First-principles data

We ran ωB97X-D3(BJ) on the gas-phase oxidative addition Ru(cod)(CO)2 + H2O → RuH(cod)(OH)(CO)2 (cod: 1,5-cyclooctadiene) and found that its Hirshfeld charge on the Ru in the first reactant is 0.24 e, its O-H distance (reacting bond in the second reactant) is 0.96 Å, its O-H Mayer bond order (reacting bond in the second reactant) is 1.00 and its Hirshfeld charge on the O in the second reactant is -0.33 e.